With r²SCAN+rVV10, we obtain for the reaction NH2N(CH3)2(g) → NH2* + N(CH3)2* (dissociative adsorption; NH2 goes to the N rest atom and N(CH3)2 to the Ga adatom) at an adatom and the nearest rest atom (bare Ga and bare N) on GaN(000-1)-(2×2)-Ga_ad, clean surface (1.05 nm² cell) a Bader charge of the reacting Ga atom at the transition state of 1.64 e. Calculations on the reaction O-GaMe2* + iPrOH → O-GaMe(OiPr)* + CH4 (co-reactant's ligand exchange; following O-H* + GaMe3 → O-GaMe2* + CH4; the grafted Ga is bonded to one O and one OH of the surface) on α-cristobalite SiO2(101) with 4.9 single silanols per nm² (1.63 nm² cell) with r²SCAN+rVV10 (remark: charges from the smooth valence density) yield a Bader charge on the reacting Ga atom in the transition state of 1.60 e and a Bader charge on the reacting C atom in the transition state of -0.51 e. With r²SCAN+rVV10, we obtain for the etch step *AsH + HCl(g) → Cl (on 1 Ga) + *AsH-H (HCl splitting its H-Cl bond; once the site has reacted with 1 HCl) on bare (110) surface of GaAs (1.35 nm² cell) (remark: charges from the smooth valence density) a Bader charge of the reacting Ga atom at the transition state of 0.85 e, a Bader charge of the reacting As atom at the transition state of -0.23 e, a Bader charge of the reacting Cl atom at the transition state of -0.49 e and a Bader charge of the reacting H atom at the transition state of 0.15 e. With r²SCAN+rVV10, we obtain for the reaction O-Ga(NMe2)2* + H2O → O-Ga(NMe2)(OH)* + HNMe2 (co-reactant's ligand exchange; following O-H* + Ga(NMe2)3 → O-Ga(NMe2)2* + HNMe2; the grafted Ga is bonded to two O of the surface) on hydroxylated bixbyite In2O3(111) surface with a bridging OH density of 3.4 nm⁻² (1.78 nm² cell) a Bader charge of the reacting Ga atom at the transition state of 1.83 e, a Bader charge of the reacting N atom at the transition state of -1.21 e, a Bader charge of the reacting O atom at the transition state of -1.23 e and a Bader charge of the reacting H atom at the transition state of 0.56 e. With r²SCAN+rVV10, we obtain for the etch step *SbH + HCl(g) → Cl (on 1 Ga) + *SbH-H (HCl splitting its H-Cl bond; once the site has reacted with 1 HCl) on bare GaSb(110) (1.58 nm² cell) (remark: charges from the smooth valence density) a Bader charge of the reacting Ga atom at the transition state of 0.57 e, a Bader charge of the reacting Sb atom at the transition state of 0.09 e, a Bader charge of the reacting Cl atom at the transition state of -0.50 e and a Bader charge of the reacting H atom at the transition state of 0.06 e.